DFT results

amorphous In-Zn oxide (In:Zn = 2:1), O atom (bonded to 2 In and 2 Zn; 3.57 Å from the defect) at interstitial H (charge -1; as H on metal; nearest metals Zn at 1.6 Å, Zn at 2.4 Å, In at 2.7 Å, In at 3.3 Å and In at 3.4 Å); r²SCAN (remark: such values missed their lab check; a learned potential made the glass; usually not the lowest form at this charge); quadrupole coupling C_Q of ¹⁷O: -1.67 MHz; field-gradient asymmetry η: 0.51
a-GaZnO (Ga:Zn = 2:1), O atom (bonded to 2 Ga and 1 Zn at 1.80 to 1.91 Å), pristine structure from quench run 4; LAK on r2SCAN geometries (remark: such values missed their lab check; a learned potential made the glass); quadrupole coupling C_Q of ¹⁷O: 4.28 MHz
amorphous In-Zn oxide (In:Zn = 5:1), O atom (bonded to 4 In at 2.07 to 2.36 Å), defect-free, quenched sample 4; LAK on r2SCAN geometries (remark: such values missed their lab check; a learned potential made the glass); quadrupole coupling C_Q of ¹⁷O: 1.75 MHz
a-GaZnO (Ga:Zn = 5:1), O atom (bonded to 3 Ga; 3.83 Å from the defect) at interstitial H (charge -1; as H on metal; nearest metals Ga at 1.5 Å, Zn at 2.2 Å, Ga at 2.7 Å, Ga at 3.0 Å and Ga at 3.3 Å); LAK on r2SCAN geometries (remark: such values missed their lab check; a learned potential made the glass; usually not the lowest form at this charge; includes a lasting rearrangement of the glass); quadrupole coupling C_Q of ¹⁷O: 5.13 MHz
amorphous multicomponent oxide with In, Ga and Zn cations in a mole ratio of 1:3:2, O atom (bonded to 1 In and 2 Zn; to 2 In and 2 Zn without the defect; 3.48 Å from the defect) at interstitial H (charge -1; as a hydroxyl; nearest metals Zn at 2.6 Å, Zn at 2.7 Å, Ga at 2.7 Å, In at 2.8 Å and Ga at 2.9 Å); LAK on r2SCAN geometries (remark: such values missed their lab check; a learned potential made the glass; metals trap two of the electrons, and in HSE06 such forms are almost never as stable as charge +1; the sign means little, as η is near 1); quadrupole coupling C_Q of ¹⁷O: 1.82 MHz
amorphous multicomponent oxide with In, Ga and Zn cations in a mole ratio of 2:3:1, O atom (bonded to 3 In; 2.98 Å from the defect) at an O vacancy holding two H (charge +2; as one H on metal and a hydroxyl; the missing O was bonded to 2 In and 2 Ga; nearest metals Ga at 1.9 Å, Ga at 2.4 Å, In at 2.5 Å, In at 3.0 Å and In at 3.4 Å); HSE06 on r2SCAN geometries (remark: such values missed their lab check; a learned potential made the glass); quadrupole coupling C_Q of ¹⁷O: 6.57 MHz
a-InZnO (In:Zn = 1:1), O atom (bonded to 2 In and 2 Zn; 2.90 Å from the defect) at an O vacancy with one H 2.0 Å away (charge -1; as H on metal; the missing O was bonded to 3 In and 1 Zn; the metals nearest to the vacant site are Zn at 1.5 Å, In at 2.0 Å, In at 2.3 Å, In at 2.8 Å and In at 3.0 Å); HSE06 on r2SCAN geometries (remark: such values missed their lab check; a learned potential made the glass; it may ionize in a larger cell; metals trap two of the electrons, and in HSE06 such forms are almost never as stable as charge +1; the sign means little, as η is near 1); quadrupole coupling C_Q of ¹⁷O: -3.28 MHz
amorphous Ga-Zn oxide (Ga:Zn = 1:5), O atom (bonded to 1 Ga and 2 Zn; 3.50 Å from the defect) at an O vacancy holding one H (charge +1; as H on metal; the missing O was bonded to 1 Ga and 3 Zn; nearest metals Ga at 1.8 Å, Zn at 2.0 Å, Zn at 2.5 Å, Zn at 2.7 Å and Ga at 3.2 Å); r²SCAN (remark: such values missed their lab check; a learned potential made the glass); quadrupole coupling C_Q of ¹⁷O: 3.91 MHz; field-gradient asymmetry η: 0.28
a-InGaO (In:Ga = 3:1), O atom (bonded to 3 In; 3.06 Å from the defect) at interstitial H (charge -1; as a hydroxyl; nearest metals Ga at 2.3 Å, In at 2.6 Å, In at 2.8 Å, Ga at 3.0 Å and In at 3.3 Å); LAK on r2SCAN geometries (remark: such values missed their lab check; a learned potential made the glass; the structure isn't a minimum in HSE06; it may ionize in a larger cell; metals trap two of the electrons, and in HSE06 such forms are almost never as stable as charge +1; includes a lasting rearrangement of the glass); quadrupole coupling C_Q of ¹⁷O: 3.28 MHz
amorphous In-Zn oxide (In:Zn = 1:5), O atom (bonded to 1 In and 4 Zn; 1.79 Å from the defect) at an O vacancy holding two H (charge +2; as one H on metal and a hydroxyl; the missing O was bonded to 2 In and 2 Zn; nearest metals Zn at 1.8 Å, In at 2.4 Å, In at 2.4 Å, Zn at 2.8 Å and Zn at 3.6 Å); r²SCAN (remark: such values missed their lab check; a learned potential made the glass; the sign means little, as η is near 1); quadrupole coupling C_Q of ¹⁷O: -2.53 MHz; field-gradient asymmetry η: 0.94
amorphous multicomponent oxide with In, Ga and Zn cations in a mole ratio of 2:1:1, O atom (bonded to 4 In at 2.06 to 2.23 Å), pristine structure from quench run 8; r2SCAN with semicore states (remark: such values missed their lab check; a learned potential made the glass); quadrupole coupling C_Q of ¹⁷O: 2.17 MHz
amorphous multicomponent oxide with In, Ga and Zn cations in a mole ratio of 1:2:1, O atom (bonded to 2 Ga and 1 Zn; 3.73 Å from the defect) at interstitial H (charge -1; as a hydroxyl; nearest metals Ga at 2.4 Å, Ga at 2.4 Å, In at 2.8 Å, Ga at 2.9 Å and Ga at 3.0 Å); HSE06 on r2SCAN geometries (remark: such values missed their lab check; a learned potential made the glass; it may ionize in a larger cell; metals trap two of the electrons, and in HSE06 such forms are almost never as stable as charge +1; includes a lasting rearrangement of the glass); quadrupole coupling C_Q of ¹⁷O: 5.47 MHz
Ga<sub>2</sub>O<sub>3</sub> (amorphous), O atom (bonded to 3 Ga; 3.92 Å from the defect) at an O vacancy (charge 0; the missing O was bonded to 3 Ga; nearest metals Ga at 2.1 Å, Ga at 2.1 Å, Ga at 2.3 Å, Ga at 3.0 Å and Ga at 3.2 Å); LAK on r2SCAN geometries (remark: such values missed their lab check; a learned potential made the glass); quadrupole coupling C_Q of ¹⁷O: 5.68 MHz
amorphous multicomponent oxide with In, Ga and Zn cations in a mole ratio of 2:1:3, O atom (bonded to 2 In and 2 Zn at 2.06 to 2.17 Å), pristine structure from quench run 7; LAK on r2SCAN geometries (remark: such values missed their lab check; a learned potential made the glass); quadrupole coupling C_Q of ¹⁷O: 3.08 MHz
amorphous multicomponent oxide with In, Ga and Zn cations in a mole ratio of 3:2:1, O atom (bonded to 2 In and 1 Ga; 3.13 Å from the defect) at an O vacancy (charge 0; the missing O was bonded to 2 In and 1 Ga; nearest metals In at 1.5 Å, In at 1.8 Å, Ga at 2.2 Å, In at 3.6 Å and Ga at 3.7 Å); LAK on r2SCAN geometries (remark: such values missed their lab check; a learned potential made the glass; the structure isn't a minimum in HSE06); quadrupole coupling C_Q of ¹⁷O: 5.02 MHz
a-GaZnO (Ga:Zn = 1:2), O atom (bonded to 1 Ga and 3 Zn; to 1 Ga and 2 Zn without the defect; 3.69 Å from the defect) at an O vacancy (charge +2; the missing O was bonded to 1 Ga and 2 Zn; nearest metals Zn at 2.1 Å, Zn at 2.1 Å, Ga at 2.5 Å, Zn at 2.9 Å and Zn at 3.3 Å); LAK on r2SCAN geometries (remark: such values missed their lab check; a learned potential made the glass; includes a lasting rearrangement of the glass); quadrupole coupling C_Q of ¹⁷O: -2.92 MHz
In<sub>2</sub>O<sub>3</sub> (amorphous), O atom (bonded to 4 In; to 3 In without the defect; 2.48 Å from the defect) at interstitial H (charge -1; as H on metal; nearest metals In at 1.8 Å, In at 2.0 Å, In at 2.9 Å, In at 3.1 Å and In at 3.1 Å); LAK on r2SCAN geometries (remark: such values missed their lab check; a learned potential made the glass; usually not the lowest form at this charge; includes a lasting rearrangement of the glass); quadrupole coupling C_Q of ¹⁷O: -1.82 MHz
amorphous multicomponent oxide with In, Ga and Zn cations in a mole ratio of 3:1:1, O atom (bonded to 2 In, 1 Ga and 1 Zn; 3.56 Å from the defect) at an O vacancy (charge +2; the missing O was bonded to 2 In and 2 Zn; nearest metals Zn at 2.2 Å, In at 2.5 Å, Zn at 2.6 Å, In at 2.7 Å and Zn at 3.6 Å); HSE06 on r2SCAN geometries (remark: such values missed their lab check; a learned potential made the glass); quadrupole coupling C_Q of ¹⁷O: 2.90 MHz
amorphous multicomponent oxide with In, Ga and Zn cations in a mole ratio of 2:1:2, O atom (bonded to 2 In and 1 Zn; 2.61 Å from the defect) at interstitial H (charge -1; as H on metal; nearest metals Zn at 1.6 Å, In at 2.1 Å, In at 2.6 Å, In at 3.0 Å and In at 3.4 Å); LAK on r2SCAN geometries (remark: such values missed their lab check; a learned potential made the glass; usually not the lowest form at this charge; the sign means little, as η is near 1); quadrupole coupling C_Q of ¹⁷O: 5.14 MHz
amorphous In-Ga-Zn oxide (In:Ga:Zn = 1:3:6), O atom (bonded to 2 In and 2 Zn; 3.58 Å from the defect) at interstitial H (charge -1; as a hydroxyl; nearest metals Ga at 2.3 Å, Zn at 2.3 Å, Zn at 2.6 Å, Zn at 2.7 Å and Zn at 2.8 Å); HSE06 on r2SCAN geometries (remark: such values missed their lab check; a learned potential made the glass; metals trap two of the electrons, and in HSE06 such forms are almost never as stable as charge +1); quadrupole coupling C_Q of ¹⁷O: -2.21 MHz
a-InGaO (In:Ga = 1:5), O atom (bonded to 3 Ga; 3.58 Å from the defect) at an O vacancy (charge +2; the missing O was bonded to 1 In and 2 Ga; nearest metals In at 2.3 Å, Ga at 2.5 Å, Ga at 2.9 Å, Ga at 3.1 Å and Ga at 3.3 Å); r²SCAN (remark: such values missed their lab check; a learned potential made the glass; includes a lasting rearrangement of the glass); quadrupole coupling C_Q of ¹⁷O: 5.69 MHz; field-gradient asymmetry η: 0.48
a-GaZnO (Ga:Zn = 1:1), O atom (bonded to 1 Ga and 3 Zn; 3.24 Å from the defect) at an O vacancy holding one H (charge -1; as H on metal; the missing O was bonded to 1 Ga and 2 Zn; nearest metals Zn at 1.5 Å, Zn at 2.1 Å, Ga at 2.7 Å, Ga at 2.9 Å and Ga at 3.4 Å); r²SCAN (remark: such values missed their lab check; a learned potential made the glass; metals trap two of the electrons); quadrupole coupling C_Q of ¹⁷O: 1.90 MHz; field-gradient asymmetry η: 0.22
a-InGaO (In:Ga = 1:2), O atom (bonded to 1 In and 2 Ga; 3.80 Å from the defect) at an O vacancy (charge 0; the missing O was bonded to 2 In and 1 Ga; nearest metals Ga at 1.6 Å, In at 1.7 Å, In at 2.7 Å, In at 2.9 Å and Ga at 3.4 Å); LAK on r2SCAN geometries (remark: such values missed their lab check; a learned potential made the glass); quadrupole coupling C_Q of ¹⁷O: 4.67 MHz
amorphous multicomponent oxide with In, Ga and Zn cations in a mole ratio of 1:1:2, O atom (bonded to 2 Ga and 1 Zn; 3.95 Å from the defect) at an O vacancy holding one H (charge +1; as H on metal; the missing O was bonded to 2 Ga and 1 Zn; nearest metals Ga at 1.7 Å, Zn at 2.1 Å, Ga at 2.4 Å, Zn at 3.5 Å and Zn at 3.6 Å); LAK on r2SCAN geometries (remark: such values missed their lab check; a learned potential made the glass); quadrupole coupling C_Q of ¹⁷O: 5.33 MHz
amorphous multicomponent oxide with In, Ga and Zn cations in a mole ratio of 10:1:1, O atom (bonded to 4 In; 2.86 Å from the defect) at an O vacancy holding one H (charge -1; as H on metal; the missing O was bonded to 4 In; nearest metals In at 2.0 Å, In at 2.4 Å, Zn at 2.6 Å, In at 2.8 Å and In at 2.8 Å); r²SCAN (remark: such values missed their lab check; a learned potential made the glass; it may ionize in a larger cell; metals trap two of the electrons, and in HSE06 such forms are almost never as stable as charge +1; includes a lasting rearrangement of the glass); quadrupole coupling C_Q of ¹⁷O: -3.82 MHz; field-gradient asymmetry η: 0.67
a-InZnO (In:Zn = 1:2), O atom (bonded to 4 Zn; 3.03 Å from the defect) at interstitial H (charge -1; as a hydroxyl; nearest metals Zn at 2.2 Å, Zn at 2.5 Å, Zn at 2.6 Å, In at 2.8 Å and In at 2.9 Å); LAK on r2SCAN geometries (remark: such values missed their lab check; a learned potential made the glass; it may ionize in a larger cell; metals trap two of the electrons, and in HSE06 such forms are almost never as stable as charge +1); quadrupole coupling C_Q of ¹⁷O: 1.64 MHz
amorphous multicomponent oxide with In, Ga and Zn cations in a mole ratio of 1:4:1, O atom (bonded to 1 In, 1 Ga and 2 Zn at 1.81 to 2.27 Å), pristine structure from quench run 4; r2SCAN with semicore states (remark: such values missed their lab check; a learned potential made the glass); quadrupole coupling C_Q of ¹⁷O: 3.84 MHz
a-InGaO (In:Ga = 2:1), O atom (bonded to 2 In and 1 Ga; 3.71 Å from the defect) at an O vacancy holding one H (charge -1; as H on metal; the missing O was bonded to 3 In and 1 Ga; nearest metals In at 1.9 Å, Ga at 2.1 Å, In at 2.1 Å, In at 2.6 Å and In at 3.3 Å); LAK on r2SCAN geometries (remark: such values missed their lab check; a learned potential made the glass; the structure isn't a minimum in HSE06; it may ionize in a larger cell; metals trap two of the electrons, and in HSE06 such forms are almost never as stable as charge +1); quadrupole coupling C_Q of ¹⁷O: 4.83 MHz
amorphous multicomponent oxide with In, Ga and Zn cations in a mole ratio of 5:1:6, O atom (bonded to 3 In; 2.62 Å from the defect) at interstitial H (charge -1; as H on metal; nearest metals In at 1.8 Å, In at 1.9 Å, In at 2.8 Å, Ga at 3.1 Å and In at 3.5 Å); LAK on r2SCAN geometries (remark: such values missed their lab check; a learned potential made the glass; usually not the lowest form at this charge; includes a lasting rearrangement of the glass); quadrupole coupling C_Q of ¹⁷O: 3.66 MHz